First-principles data

crystal, space group, theory, C44 [GPa], largest on-site spin moment [μ_B], "magnetocrystalline anisotropy energy (MAE, easy axis positive) [meV per atom]", "MCA energy density (+ easy axis, − easy plane) [MJ/m³]", orbital part of the moment on the most strongly magnetic element [μ_B], Poisson's ratio (Voigt–Reuss–Hill average)
CrIr₇, No. 225, LDA, 290.1, 1.204, 0.000, 0.000, 0.041, 0.234